DFT results

## reduced-density amorphous InGaZnO$_4$ (ρ = 4.75 g cm⁻³), O atom (bonded to 2 In and 1 Ga; 1.91 Å from the defect) at interstitial H (charge -1; as a hydroxyl; nearest metals Zn at 2.4 Å, In at 2.6 Å, In at 2.6 Å, In at 2.9 Å and Zn at 3.2 Å)
LAK on r2SCAN geometries results
remark: such values missed their lab check; a learned potential made the glass; it may ionize in a larger cell; metals trap two of the electrons, and in HSE06 such forms are almost never as stable as charge +1
¹⁷O quadrupole coupling constant (C_Q): 4.05 MHz